{"formula": "TiPtSe2Te2", "sg": "P3m1", "case": "Bi replacing Te (Bi(Te)) (site 2 of 4), Bi doping level: 25%", "xc": "PBE+D3(BJ)", "N(E) within ~0.4 eV of EF [states/eV per atom]": 0.461}
{"formula": "RuNiSi4", "sg": "P4/mmm", "case": "Pd replacing Ru (Pd(Ru)), on 1 of 4 sublattice sites", "xc": "PBE", "lattice constant a [Å]": 3.901, "unit-cell edge length c [Å]": 5.675, "average distance from the dopant site to its 8 nearest neighbors [Å]": 2.504, "volume change per atom [%]": 1.002}
{"formula": "ZnS", "sg": "R3m", "experiment": "ZnS (sphalerite, F-43m): band gap 3.6 eV", "xc": "TPSS", "computed width of the largest electronic gap close to EF [eV]": 2.631, "computed electronic gap between occupied and empty levels [eV]": 2.631}
{"formula": "NaSmS2", "sg": "R-3m", "case": "(11-20) facet, film thickness 4.0 Å", "xc": "LDA", "N(E) within ~0.2 eV of EF [states/eV per atom]": 2.570, "spin polarization near the Fermi level [%]": 100, "maximum local spin moment [Bohr magnetons]": 5.202}
{"formula": "ScInO3", "sg": "R3c", "case": "(11-20) surface, 8.1 Å film", "xc": "PBEsol", "average nearest-neighbor distance [Å]": 2.042, "height difference between the highest and lowest nuclei in the film [Å]": 7.303, "shortest interatomic distance d_min [Å]": 1.908}
{"formula": "GeSi5N8", "sg": "R-3m", "case": "C replacing N (C(N)) (next to 4 Si), on 1 of 16 sublattice sites", "xc": "r2SCAN+D3(BJ)", "remark": "doubtful: it includes the strain energy of another functional's geometry", "substitution energy E_sub [eV]": 4.15}
{"formula": "Mg2TiGeO6", "sg": "R3", "xc": "SevenNet-l3i5 (machine-learned potential)", "isotropic aggregate VS [km s⁻¹]": 4.323, "elastic-constant Debye temperature TD [K]": 659.5}
{"formula": "Cu3Ti-type Cu3Sn", "case": "(100) facet, film thickness 4.3 Å", "xc": "PET-OMat-S (machine-learned potential)", "specific surface energy [J m⁻²]": 0.97}
{"formula": "Sn2Ge2Se5O3", "case": "freestanding sheet", "xc": "r2SCAN", "remark": "doubtful: it includes the strain energy of another functional's geometry", "enthalpy of mixing from the two-dimensional end members SnGeO4 and SnGeSe4 of the same structure type [meV per atom]": 209.6}
{"formula": "InGaAl2N4", "sg": "P-42m", "xc": "HSE03", "computed width of the largest electronic gap close to EF [eV]": 2.899, "computed electronic gap between occupied and empty levels [eV]": 2.899}
{"formula": "cubic Laves phase ZrCo2", "xc": "WC", "N(E) within ~0.4 eV of EF [states/eV per atom]": 1.273}
{"formula": "SnGe5Si2", "sg": "P3m1", "case": "As replacing Sn (As(Sn)), on 1 of 4 sublattice sites", "xc": "rev-vdW-DF2", "N(E) within ~0.4 eV of EF [states/eV per atom]": 0.172}